Relaxed structures from a DFT study of Zr substituting for Cu at the (112)[1-10] symmetric tilt grain boundary in θ-CuAl2

They can include metastable forms and reference structures, such as a clean host or a free molecule. Learned potentials proposed many of the starting structures, and made any amorphous part.

A periodic cell (92 Al, 45 Cu and 1 Zr atoms), relaxed in r2SCAN with the first 26 atoms held:
138
Lattice="8.4873 4.8752 0 0 9.7504 0 0 0 24.1337" pbc="T T T"
Cu 2.206 10.492 0.028
Al 5.259 6.214 0.235
Cu 5.397 8.657 0.212
Al 5.373 11.349 0.301
Al 1.018 3.475 0.866
Al 1.043 8.431 1.056
Cu 7.33 7.245 1.544
Cu 3.241 7.186 1.645
Cu 7.439 12.091 1.563
Cu 3.236 2.311 1.651
Al 3.938 4.649 1.85
Al 6.684 4.675 1.794
Al 3.839 9.618 1.832
Al 6.823 9.653 1.849
Cu 1.075 7.252 22.241
Cu 5.279 7.357 22.188
Al 4.603 9.841 22.171
Cu 5.276 12.266 22.185
Cu 1.073 2.346 22.286
Al 7.438 8.477 22.813
Al 7.352 13.242 23.09
Al 3.236 3.047 23.456
Al 3.141 7.976 23.458
Al 8.261 5.855 23.911
Al 8.46 10.733 23.936
Cu 2.489 5.522 24.067
Al 1.091 1.105 2.398
Al 1.136 5.879 2.387
Al 5.327 7.305 3.082
Al 5.351 12.139 3.065
Cu 7.46 6.057 3.728
Al 2.43 3.55 3.818
Cu 3.24 6.018 3.801
Al 2.442 8.418 3.813
Al 8.267 8.441 3.767
Cu 3.231 10.913 3.82
Cu 7.497 10.944 3.79
Al 8.265 13.342 3.757
Al 5.365 4.745 4.447
Al 5.366 9.623 4.457
Al 1.108 1.248 5.2
Al 1.131 6.115 5.207
Cu 7.492 4.862 5.819
Al 6.739 7.304 5.841
Al 4.024 2.41 5.877
Cu 3.248 4.836 5.885
Al 4.018 7.275 5.86
Cu 3.251 9.723 5.869
Cu 7.493 9.749 5.854
Al 6.721 12.183 5.864
Al 1.131 3.594 6.511
Al 1.114 8.469 6.488
Al 5.387 4.908 7.257
Al 5.367 9.863 7.288
Al 2.448 6.1 7.944
Al 8.327 6.162 7.87
Cu 3.222 8.511 7.911
Cu 7.507 8.56 7.913
Al 2.481 11.001 7.943
Cu 7.529 13.406 7.919
Cu 3.258 3.642 7.979
Al 8.267 11.031 7.974
Al 5.381 7.298 8.522
Al 5.408 12.205 8.722
Al 1.148 3.816 9.306
Al 1.123 8.672 9.305
Al 6.819 5.05 9.761
Al 3.997 4.914 9.945
Al 3.874 9.698 9.921
Al 6.724 9.825 9.87
Cu 3.299 2.428 10.136
Cu 3.217 7.307 10.052
Cu 7.534 7.415 10.085
Cu 7.423 12.24 10.249
Al 1.2 1.363 10.891
Al 1.131 6.215 10.892
Al 5.389 6.894 11.216
Al 5.131 11.234 11.549
Al 0.13 3.865 11.821
Al 0.137 8.827 11.843
Zr 5.764 4.158 12.077
Cu 6.195 9.053 12.193
Cu 3.301 5.898 12.266
Al 3.17 8.38 12.257
Al 3.039 3.238 12.418
Al 7.493 6.256 12.944
Al 7.446 11.221 12.884
Cu 1.131 7.405 13.594
Cu 1.048 2.512 13.669
Cu 5.208 7.225 13.669
Al 1.526 5.013 13.834
Al 1.785 9.918 13.864
Cu 5.136 12.148 13.908
Al 4.51 9.804 13.997
Al 4.225 4.954 14.293
Al 7.313 8.672 14.473
Al 7.344 13.561 14.512
Al 3.118 7.312 15.183
Al 3.053 2.4 15.286
Al 0.218 1.273 15.849
Al 0.185 6.186 15.849
Cu 0.986 8.55 15.811
Cu 0.93 3.705 15.861
Cu 5.232 8.493 15.912
Cu 5.249 3.64 16.002
Al 6.066 6.146 15.956
Al 6.02 10.99 15.96
Al 3.111 9.784 16.574
Al 3.082 4.971 16.654
Al 7.337 8.496 17.314
Al 7.378 13.37 17.319
Al 1.742 2.443 17.936
Cu 0.979 4.883 17.948
Al 1.747 7.325 17.934
Cu 0.993 9.752 17.929
Cu 5.234 4.892 18.029
Al 4.466 7.329 18.01
Cu 5.229 9.768 18.002
Al 4.444 12.198 18.041
Al 7.367 6.152 18.616
Al 7.356 11.027 18.607
Al 3.119 4.826 19.424
Al 3.11 9.7 19.373
Cu 0.99 1.215 20.024
Al 0.194 3.59 20.01
Cu 0.99 6.093 20.017
Al 0.212 8.482 20.014
Al 6.038 3.657 20.08
Cu 5.25 6.13 20.082
Al 6.019 8.539 20.073
Cu 5.252 10.985 20.091
Al 3.12 2.474 20.704
Al 3.124 7.371 20.692
Al 7.374 5.936 21.394
Al 7.389 10.924 21.407
Al 1.713 4.739 21.924
Al 1.745 9.651 21.933
Al 4.538 4.925 22.098

A periodic cell (92 Al, 45 Cu and 1 Zr atoms), relaxed in r2SCAN with the first 26 atoms held:
138
Lattice="8.4873 4.8752 0 0 9.7504 0 0 0 24.1337" pbc="T T T"
Cu 2.206 10.492 0.028
Al 5.259 6.214 0.235
Cu 5.397 8.657 0.212
Al 5.373 11.349 0.301
Al 1.018 3.475 0.866
Al 1.043 8.431 1.056
Cu 7.33 7.245 1.544
Cu 3.241 7.186 1.645
Cu 7.439 12.091 1.563
Cu 3.236 2.311 1.651
Al 3.938 4.649 1.85
Al 6.684 4.675 1.794
Al 3.839 9.618 1.832
Al 6.823 9.653 1.849
Cu 1.075 7.252 22.241
Cu 5.279 7.357 22.188
Al 4.603 9.841 22.171
Cu 5.276 12.266 22.185
Cu 1.073 2.346 22.286
Al 7.438 8.477 22.813
Al 7.352 13.242 23.09
Al 3.236 3.047 23.456
Al 3.141 7.976 23.458
Al 8.261 5.855 23.911
Al 8.46 10.733 23.936
Cu 2.489 5.522 24.067
Al 1.095 1.104 2.401
Al 1.139 5.874 2.381
Al 5.329 7.311 3.071
Al 5.35 12.139 3.069
Cu 7.46 6.058 3.735
Al 2.429 3.548 3.81
Cu 3.244 6.026 3.802
Al 2.451 8.425 3.824
Al 8.267 8.444 3.769
Cu 3.235 10.909 3.823
Cu 7.504 10.951 3.781
Al 8.272 13.347 3.752
Al 5.367 4.746 4.448
Al 5.369 9.625 4.45
Al 1.116 1.246 5.201
Al 1.133 6.127 5.201
Cu 7.497 4.885 5.83
Cu 7.493 9.737 5.834
Al 6.727 12.194 5.838
Al 4.018 2.408 5.864
Cu 3.254 4.843 5.874
Al 4.024 7.288 5.88
Al 6.724 7.307 5.851
Cu 3.256 9.721 5.891
Al 1.117 3.593 6.48
Al 1.14 8.476 6.497
Al 5.373 4.996 7.275
Al 5.384 9.791 7.273
Al 8.325 11.054 7.844
Cu 3.232 3.649 7.936
Al 2.505 6.126 7.937
Cu 7.515 8.526 7.914
Cu 7.504 13.445 7.897
Al 8.276 6.162 7.958
Cu 3.275 8.518 7.984
Al 2.477 10.971 7.953
Al 5.386 12.185 8.53
Al 5.409 7.326 8.736
Al 1.11 3.654 9.261
Al 1.143 8.765 9.259
Al 6.822 9.947 9.75
Al 6.716 4.958 9.843
Al 3.829 4.781 10.014
Al 3.988 9.772 10.006
Cu 3.23 2.392 10.051
Cu 7.487 12.34 10.123
Cu 3.282 7.323 10.157
Cu 7.443 7.367 10.255
Al 1.079 6.16 10.425
Al 1.162 1.374 10.941
Al 5.31 11.741 11.257
Al 5.235 6.363 11.511
Al 0.221 3.98 11.835
Al 0.309 8.714 11.797
Zr 5.866 9.022 12.094
Cu 6.383 4.106 12.159
Cu 2.865 5.802 12.167
Al 3.051 3.179 12.352
Al 3.111 8.294 12.423
Al 7.544 11.209 12.805
Al 7.449 6.304 12.95
Cu 1.033 2.529 13.684
Cu 1.143 7.323 13.684
Cu 5.26 12.149 13.666
Al 4.569 4.862 13.885
Cu 5.138 7.245 13.877
Al 1.576 9.916 13.875
Al 1.76 4.93 14.072
Al 4.202 9.954 14.153
Al 7.375 8.736 14.531
Al 7.363 13.514 14.48
Al 3.115 2.484 15.16
Al 3.088 7.263 15.326
Al 0.144 1.279 15.884
Cu 0.95 3.631 15.918
Cu 5.241 3.626 15.903
Al 5.972 6.114 15.927
Al 0.199 6.165 15.903
Cu 0.951 8.564 15.86
Cu 5.227 8.563 15.927
Al 6.053 11.022 15.934
Al 3.116 4.91 16.591
Al 3.091 9.851 16.61
Al 7.334 8.498 17.334
Al 7.344 13.369 17.316
Cu 0.981 9.754 17.947
Al 1.77 2.431 17.969
Cu 0.995 4.873 17.968
Cu 5.228 4.889 17.986
Al 1.746 7.321 17.957
Al 4.461 7.337 18.013
Cu 5.23 9.777 18.014
Al 4.472 12.206 17.999
Al 7.351 6.153 18.602
Al 7.364 11.023 18.625
Al 3.12 4.824 19.396
Al 3.116 9.707 19.395
Cu 0.984 1.21 20.028
Al 0.192 3.59 20.02
Cu 0.988 6.094 20.032
Al 0.201 8.475 20.024
Al 6.024 3.661 20.058
Cu 5.243 6.123 20.07
Al 6.021 8.542 20.082
Cu 5.25 10.995 20.09
Al 3.12 2.478 20.699
Al 3.124 7.366 20.696
Al 7.368 5.931 21.387
Al 7.382 10.926 21.417
Al 1.716 4.741 21.924
Al 1.743 9.647 21.937
Al 4.542 4.921 22.092

A periodic cell (92 Al, 45 Cu and 1 Zr atoms), relaxed in r2SCAN with the first 26 atoms held:
138
Lattice="8.4873 4.8752 0 0 9.7504 0 0 0 24.1337" pbc="T T T"
Cu 2.206 10.492 0.028
Al 5.259 6.214 0.235
Cu 5.397 8.657 0.212
Al 5.373 11.349 0.301
Al 1.018 3.475 0.866
Al 1.043 8.431 1.056
Cu 7.33 7.245 1.544
Cu 3.241 7.186 1.645
Cu 7.439 12.091 1.563
Cu 3.236 2.311 1.651
Al 3.938 4.649 1.85
Al 6.684 4.675 1.794
Al 3.839 9.618 1.832
Al 6.823 9.653 1.849
Cu 1.075 7.252 22.241
Cu 5.279 7.357 22.188
Al 4.603 9.841 22.171
Cu 5.276 12.266 22.185
Cu 1.073 2.346 22.286
Al 7.438 8.477 22.813
Al 7.352 13.242 23.09
Al 3.236 3.047 23.456
Al 3.141 7.976 23.458
Al 8.261 5.855 23.911
Al 8.46 10.733 23.936
Cu 2.489 5.522 24.067
Al 1.095 1.095 2.404
Al 1.134 5.879 2.378
Al 5.329 7.27 3.082
Al 5.352 12.095 3.072
Cu 7.469 6.018 3.742
Al 8.277 13.297 3.743
Al 2.429 3.495 3.801
Cu 3.231 5.986 3.788
Al 2.451 8.38 3.822
Al 8.265 8.402 3.773
Cu 3.233 10.854 3.827
Cu 7.511 10.896 3.793
Al 5.373 4.707 4.399
Al 5.377 9.578 4.465
Al 1.134 1.166 5.211
Al 1.133 6.043 5.206
Cu 3.264 4.75 5.837
Cu 7.517 4.779 5.814
Al 4.047 12.06 5.832
Al 4.022 7.195 5.86
Al 6.724 7.238 5.856
Cu 3.272 9.617 5.902
Cu 7.504 9.651 5.861
Al 6.749 12.103 5.855
Al 1.131 3.513 6.517
Al 1.157 8.39 6.509
Al 5.434 4.834 7.145
Al 5.396 9.661 7.291
Al 8.344 6.08 7.828
Cu 3.255 3.496 7.883
Al 2.459 6.001 7.883
Al 2.515 10.805 7.947
Al 8.304 10.945 7.905
Cu 7.548 13.334 7.925
Cu 3.294 8.357 8.01
Cu 7.548 8.446 7.971
Al 5.438 12.016 8.492
Al 5.432 7.193 8.634
Al 1.188 3.858 9.34
Al 1.162 8.389 9.306
Al 4.418 4.808 9.529
Al 7.033 4.974 9.899
Al 6.766 9.853 9.851
Cu 3.282 2.206 9.966
Al 3.993 9.517 10.12
Cu 3.202 7.02 10.15
Cu 7.507 12.215 10.202
Cu 7.381 7.409 10.262
Al 1.038 1.256 10.386
Al 1.09 6.368 11.303
Al 5.334 11.736 11.285
Al 5.208 6.564 11.458
Zr 3.022 4.255 11.757
Al 0.137 3.907 11.888
Al 0.179 8.909 11.883
Cu 6.129 9.036 12.033
Cu 6.148 4.265 12.071
Al 2.948 11.212 12.308
Al 3.112 8.135 12.401
Al 7.446 6.387 12.966
Al 7.352 11.185 13.085
Cu 1.096 2.602 13.684
Cu 0.988 7.53 13.718
Cu 5.139 12.394 13.655
Cu 5.221 7.537 13.771
Al 4.5 5.173 13.933
Al 4.615 9.954 13.911
Al 1.766 5.183 13.986
Al 1.682 9.923 14.061
Al 7.354 8.769 14.494
Al 7.31 13.704 14.472
Al 3.115 2.603 15.141
Al 3.11 7.472 15.208
Al 0.167 1.426 15.902
Cu 0.975 3.803 15.876
Cu 5.224 3.821 15.881
Al 0.171 6.258 15.887
Al 6 6.296 15.891
Cu 0.932 8.646 15.922
Cu 5.233 8.71 15.94
Al 5.999 11.189 15.891
Al 3.104 5.101 16.562
Al 3.101 10 16.561
Al 7.354 8.609 17.318
Al 7.318 13.468 17.318
Al 1.755 2.538 17.957
Al 4.464 2.574 17.976
Cu 0.988 4.978 17.957
Cu 5.227 5.006 17.977
Al 1.745 7.412 17.966
Al 4.465 7.44 17.986
Cu 0.975 9.856 17.958
Cu 5.228 9.89 17.998
Al 7.358 6.256 18.61
Al 7.359 11.123 18.622
Al 3.117 4.885 19.387
Al 3.105 9.758 19.375
Cu 0.991 1.277 20.036
Al 0.18 3.651 20.004
Cu 0.987 6.149 20.031
Al 0.195 8.532 20.03
Al 6.022 3.713 20.053
Cu 5.245 6.182 20.06
Al 6.011 8.599 20.074
Cu 5.234 11.047 20.078
Al 3.118 2.534 20.706
Al 3.123 7.417 20.692
Al 7.369 5.942 21.389
Al 7.381 10.931 21.411
Al 1.717 4.756 21.918
Al 1.757 9.666 21.928
Al 4.53 4.935 22.083

A periodic cell (92 Al, 45 Cu and 1 Zr atoms), relaxed in r2SCAN with the first 26 atoms held:
138
Lattice="8.4873 4.8752 0 0 9.7504 0 0 0 24.1337" pbc="T T T"
Cu 2.206 10.492 0.028
Al 5.259 6.214 0.235
Cu 5.397 8.657 0.212
Al 5.373 11.349 0.301
Al 1.018 3.475 0.866
Al 1.043 8.431 1.056
Cu 7.33 7.245 1.544
Cu 3.241 7.186 1.645
Cu 7.439 12.091 1.563
Cu 3.236 2.311 1.651
Al 3.938 4.649 1.85
Al 6.684 4.675 1.794
Al 3.839 9.618 1.832
Al 6.823 9.653 1.849
Cu 1.075 7.252 22.241
Cu 5.279 7.357 22.188
Al 4.603 9.841 22.171
Cu 5.276 12.266 22.185
Cu 1.073 2.346 22.286
Al 7.438 8.477 22.813
Al 7.352 13.242 23.09
Al 3.236 3.047 23.456
Al 3.141 7.976 23.458
Al 8.261 5.855 23.911
Al 8.46 10.733 23.936
Cu 2.489 5.522 24.067
Al 1.07 1.104 2.399
Al 1.113 5.878 2.387
Al 5.315 7.264 3.086
Al 5.334 12.104 3.072
Cu 7.436 6.007 3.745
Al 2.395 3.514 3.796
Cu 3.203 5.986 3.802
Al 2.413 8.383 3.805
Al 8.229 8.395 3.781
Cu 3.191 10.873 3.823
Cu 7.466 10.898 3.806
Al 8.236 13.294 3.769
Al 5.317 4.707 4.439
Al 5.325 9.584 4.452
Al 1.06 1.157 5.208
Al 1.072 6.062 5.209
Cu 7.426 4.77 5.839
Al 3.966 2.329 5.864
Cu 3.176 4.766 5.871
Al 3.98 7.213 5.87
Al 6.679 7.204 5.853
Cu 3.2 9.638 5.868
Cu 7.438 9.641 5.865
Al 6.658 12.097 5.86
Al 1.056 3.506 6.498
Al 1.047 8.411 6.548
Al 5.285 4.814 7.237
Al 5.333 9.683 7.271
Al 2.304 6.09 7.845
Cu 3.155 3.51 7.921
Al 8.223 5.992 7.925
Cu 3.154 8.429 7.942
Cu 7.452 8.386 7.939
Al 2.395 10.883 7.939
Al 8.178 10.915 7.935
Cu 7.424 13.293 7.953
Al 5.291 7.183 8.63
Al 5.331 12.027 8.617
Al 1.076 3.454 9.32
Al 1.012 8.633 9.429
Al 6.461 4.838 9.723
Al 3.674 4.973 9.763
Al 4.024 9.718 9.794
Al 6.811 9.717 9.87
Cu 3.235 2.33 10.125
Cu 7.44 7.136 10.121
Cu 3.128 7.375 10.148
Cu 7.467 12.149 10.238
Al 1.065 5.905 10.558
Al 1.119 1.101 11.129
Al 5.244 11.398 11.427
Al 5.465 6.591 11.451
Cu 4.746 4.134 11.6
Al 0.055 3.675 11.823
Cu 6.148 9.077 12.098
Cu 3.155 6.064 12.213
Al 3.707 8.599 12.232
Al 6.962 13.644 12.157
Al 2.892 3.007 12.447
Zr 1.048 8.017 12.494
Al 7.436 11.075 13.023
Al 7.58 6.198 13.34
Al 1.499 5.197 13.706
Cu 5.258 12.479 13.701
Cu 1.028 2.687 13.815
Cu 5.387 7.444 13.772
Al 4.568 5.095 13.943
Al 2.084 10.2 13.886
Al 4.796 10.105 14
Al 7.405 8.811 14.527
Al 7.43 13.487 14.679
Al 3.106 7.424 14.839
Al 3.17 2.607 15.257
Cu 1.134 8.674 15.685
Al 0.314 6.332 15.832
Al 0.319 1.405 15.902
Cu 5.273 3.815 15.916
Cu 1.066 3.901 15.876
Al 6.115 6.262 15.925
Cu 5.293 8.655 15.908
Al 6.144 11.189 15.979
Al 3.162 5.241 16.506
Al 3.188 9.934 16.521
Al 7.426 8.609 17.317
Al 7.432 13.478 17.36
Al 1.812 7.437 17.92
Cu 1.063 9.839 17.887
Al 1.812 2.554 17.955
Cu 1.052 5.009 17.952
Cu 5.273 4.996 17.98
Al 4.506 7.43 17.984
Cu 5.29 9.862 17.985
Al 4.501 12.304 17.987
Al 7.42 6.251 18.592
Al 7.411 11.126 18.622
Al 3.159 4.885 19.378
Al 3.149 9.752 19.357
Cu 1.03 1.266 20.013
Al 0.222 3.65 19.987
Cu 1.03 6.154 20.027
Al 0.249 8.539 19.991
Al 6.059 3.705 20.064
Cu 5.282 6.179 20.058
Al 6.046 8.593 20.078
Cu 5.269 11.038 20.073
Al 3.139 2.529 20.697
Al 3.149 7.418 20.695
Al 7.402 5.948 21.373
Al 7.404 10.927 21.405
Al 1.733 4.754 21.915
Al 1.764 9.667 21.924
Al 4.539 4.933 22.073

A periodic cell (92 Al and 46 Cu atoms), relaxed in r2SCAN with the first 26 atoms held:
138
Lattice="8.4873 4.8752 0 0 9.7504 0 0 0 24.1337" pbc="T T T"
Cu 2.206 10.492 0.028
Al 5.259 6.214 0.235
Cu 5.397 8.657 0.212
Al 5.373 11.349 0.301
Al 1.018 3.475 0.866
Al 1.043 8.431 1.056
Cu 7.33 7.245 1.544
Cu 3.241 7.186 1.645
Cu 7.439 12.091 1.563
Cu 3.236 2.311 1.651
Al 3.938 4.649 1.85
Al 6.684 4.675 1.794
Al 3.839 9.618 1.832
Al 6.823 9.653 1.849
Cu 1.075 7.252 22.241
Cu 5.279 7.357 22.188
Al 4.603 9.841 22.171
Cu 5.276 12.266 22.185
Cu 1.073 2.346 22.286
Al 7.438 8.477 22.813
Al 7.352 13.242 23.09
Al 3.236 3.047 23.456
Al 3.141 7.976 23.458
Al 8.261 5.855 23.911
Al 8.46 10.733 23.936
Cu 2.489 5.522 24.067
Al 1.086 1.106 2.397
Al 1.13 5.878 2.383
Al 5.321 7.291 3.074
Al 5.348 12.125 3.066
Cu 7.451 6.043 3.729
Al 2.421 3.537 3.819
Cu 3.229 6.003 3.801
Al 2.44 8.406 3.809
Al 8.255 8.425 3.774
Cu 3.222 10.902 3.817
Cu 7.493 10.925 3.788
Al 8.259 13.325 3.751
Al 5.346 4.736 4.441
Al 5.354 9.614 4.446
Al 1.097 1.231 5.198
Al 1.114 6.079 5.201
Cu 7.469 4.842 5.813
Al 6.706 7.276 5.84
Cu 7.475 9.705 5.85
Al 6.696 12.153 5.836
Al 4.006 2.386 5.877
Cu 3.225 4.812 5.886
Al 4.005 7.253 5.866
Cu 3.242 9.701 5.864
Al 1.106 8.44 6.429
Al 1.113 3.573 6.538
Al 5.344 4.901 7.264
Al 5.367 9.787 7.289
Al 2.448 6.097 7.949
Al 8.263 6.112 7.887
Cu 3.244 8.5 7.928
Cu 7.497 8.512 7.926
Al 2.469 10.97 7.946
Al 8.282 10.994 7.901
Cu 7.45 13.397 7.891
Cu 3.232 3.624 7.974
Al 5.351 7.255 8.54
Al 5.369 12.129 8.596
Al 1.087 8.794 9.1
Al 1.115 3.692 9.367
Al 6.667 4.932 9.876
Al 6.809 9.849 9.878
Al 3.817 4.894 10.026
Al 4.004 9.763 9.968
Cu 3.239 2.379 10.093
Cu 7.504 7.278 10.053
Cu 3.118 7.362 10.106
Cu 7.564 12.25 10.056
Al 1.05 6.036 10.855
Al 1.132 1.316 11.015
Al 5.37 7.002 11.224
Cu 1.243 8.558 11.408
Al 5.372 11.752 11.352
Al 8.293 8.699 11.902
Cu 5.345 4.642 11.996
Cu 5.813 9.34 12.098
Al 3.068 3.282 12.348
Cu 3.193 6.018 12.268
Al 7.529 13.32 12.251
Al 3.41 8.497 12.371
Al 7.319 6.136 13.102
Al 7.307 10.956 13.444
Cu 1.004 2.472 13.578
Al 1.409 9.71 13.636
Al 1.417 5.07 13.7
Cu 5.169 7.334 13.693
Cu 5.262 12.484 13.714
Al 4.404 10.135 14.062
Al 4.249 5.041 14.213
Al 7.296 8.5 14.514
Al 7.35 13.586 14.787
Al 3.054 7.378 15.12
Al 3.082 2.523 15.157
Al 0.287 1.285 15.816
Cu 0.983 3.712 15.811
Cu 1.042 8.583 15.838
Al 0.281 6.212 15.856
Al 6.05 6.212 15.936
Cu 5.21 8.609 15.892
Cu 5.223 3.724 15.998
Al 6.064 11.107 15.996
Al 3.123 9.906 16.549
Al 3.094 5.048 16.63
Al 7.354 8.532 17.286
Al 7.375 13.404 17.444
Al 1.755 2.478 17.937
Cu 0.989 4.9 17.925
Cu 1.011 9.793 17.935
Cu 5.239 4.953 18.033
Al 1.763 7.357 17.957
Al 4.46 7.383 17.989
Cu 5.244 9.808 18.002
Al 4.439 12.253 18.03
Al 7.376 6.213 18.615
Al 7.38 11.032 18.622
Al 3.123 4.848 19.415
Al 3.127 9.734 19.378
Cu 1 1.237 20.022
Al 0.203 3.613 20.001
Cu 0.999 6.105 20.018
Al 0.219 8.497 20.033
Al 6.036 3.687 20.085
Cu 5.25 6.162 20.081
Al 6.027 8.565 20.075
Cu 5.259 11.012 20.085
Al 3.123 2.496 20.707
Al 3.12 7.394 20.693
Al 7.382 5.94 21.391
Al 7.393 10.921 21.412
Al 1.719 4.745 21.92
Al 1.76 9.659 21.928
Al 4.53 4.931 22.092

A periodic cell (92 Al, 45 Cu and 1 Zr atoms), relaxed in r2SCAN with the first 26 atoms held:
138
Lattice="8.4873 4.8752 0 0 9.7504 0 0 0 24.1337" pbc="T T T"
Cu 2.206 10.492 0.028
Al 5.259 6.214 0.235
Cu 5.397 8.657 0.212
Al 5.373 11.349 0.301
Al 1.018 3.475 0.866
Al 1.043 8.431 1.056
Cu 7.33 7.245 1.544
Cu 3.241 7.186 1.645
Cu 7.439 12.091 1.563
Cu 3.236 2.311 1.651
Al 3.938 4.649 1.85
Al 6.684 4.675 1.794
Al 3.839 9.618 1.832
Al 6.823 9.653 1.849
Cu 1.075 7.252 22.241
Cu 5.279 7.357 22.188
Al 4.603 9.841 22.171
Cu 5.276 12.266 22.185
Cu 1.073 2.346 22.286
Al 7.438 8.477 22.813
Al 7.352 13.242 23.09
Al 3.236 3.047 23.456
Al 3.141 7.976 23.458
Al 8.261 5.855 23.911
Al 8.46 10.733 23.936
Cu 2.489 5.522 24.067
Al 1.093 1.099 2.397
Al 1.135 5.881 2.377
Al 5.326 7.284 3.076
Al 5.348 12.094 3.076
Cu 7.46 6.019 3.715
Al 8.265 13.287 3.74
Al 2.423 3.521 3.819
Cu 3.23 6.003 3.798
Al 2.441 8.396 3.827
Al 8.259 8.396 3.767
Cu 3.215 10.87 3.841
Cu 7.505 10.886 3.789
Al 5.341 4.714 4.401
Al 5.353 9.59 4.468
Al 1.09 1.181 5.203
Al 1.115 6.056 5.195
Cu 7.449 4.764 5.767
Al 6.693 7.243 5.81
Al 6.683 12.075 5.804
Al 3.998 2.355 5.888
Cu 3.235 4.8 5.874
Al 4.002 7.248 5.888
Cu 7.483 9.631 5.862
Cu 3.238 9.667 5.914
Al 1.128 3.532 6.508
Al 1.113 8.404 6.513
Al 5.345 4.872 7.189
Al 5.392 9.686 7.304
Al 8.207 5.992 7.728
Cu 7.483 13.256 7.829
Al 2.483 6.088 7.937
Al 8.268 10.946 7.866
Cu 3.24 3.608 7.96
Cu 7.566 8.409 7.988
Cu 3.205 8.484 8.002
Al 2.417 10.968 7.993
Al 5.474 7.186 8.647
Al 5.356 12.059 8.572
Al 1.181 4.144 9.342
Al 1.038 8.823 9.325
Al 6.499 4.771 9.632
Al 6.83 9.766 9.87
Al 4.077 9.718 9.971
Cu 3.203 2.429 10.087
Al 3.879 4.849 10.078
Cu 3.253 7.299 10.091
Cu 7.459 12.231 10.116
Zr 8.134 6.848 10.407
Al 1.09 6.515 11.095
Al 5.426 6.834 11.331
Al 5.354 11.682 11.369
Al 2.049 10.77 11.583
Al 0.038 8.982 11.837
Al 0.104 4.197 11.925
Cu 6.097 4.391 12.002
Cu 6.074 9.208 12.084
Cu 3.238 6.05 12.279
Al 3.24 8.485 12.303
Al 3.255 3.448 12.364
Al 7.358 6.347 13.229
Al 7.45 11.214 13.161
Cu 1.101 2.564 13.508
Cu 1.122 7.544 13.605
Cu 5.298 12.441 13.719
Cu 5.191 7.562 13.751
Al 1.715 5.09 13.904
Al 4.65 5.132 14.004
Al 4.61 10.079 13.959
Al 1.879 9.975 14.068
Al 7.349 8.813 14.519
Al 7.393 13.674 14.492
Al 3.171 2.58 15.127
Al 3.149 7.429 15.204
Cu 1.029 3.75 15.824
Al 0.219 1.385 15.853
Cu 5.284 3.801 15.934
Al 0.266 6.246 15.856
Cu 1.014 8.629 15.871
Cu 5.249 8.699 15.941
Al 6.087 11.167 15.934
Al 6.052 6.316 15.952
Al 3.142 5.077 16.549
Al 3.151 9.975 16.582
Al 7.389 8.576 17.3
Al 7.39 13.458 17.318
Al 1.792 2.513 17.935
Cu 1.021 4.944 17.931
Al 1.778 7.384 17.95
Cu 1.018 9.834 17.938
Cu 5.258 4.984 18.002
Al 4.476 7.429 18.009
Cu 5.263 9.868 18.011
Al 4.485 12.305 17.99
Al 7.386 6.234 18.613
Al 7.395 11.098 18.612
Al 3.136 4.873 19.384
Al 3.133 9.75 19.393
Cu 1.01 1.262 20.025
Al 0.206 3.639 19.99
Cu 1.008 6.131 20.02
Al 0.217 8.518 20.01
Al 6.045 3.706 20.07
Cu 5.263 6.173 20.07
Al 6.035 8.588 20.086
Cu 5.262 11.041 20.08
Al 3.129 2.524 20.699
Al 3.134 7.405 20.696
Al 7.388 5.939 21.388
Al 7.398 10.929 21.407
Al 1.723 4.752 21.916
Al 1.758 9.662 21.928
Al 4.534 4.934 22.084
